Computed values

formula & space group & case & method & largest long-lived d-shell local moment in the paramagnetic state [μB] & maximum instantaneous local moment of a d shell [μB] \\
\hline
FeCo3Ni & Pmm2, No. 25 & constrained to the IrCo3Ni lattice & PBEsol+DMFT & 2.009 & 2.494 \\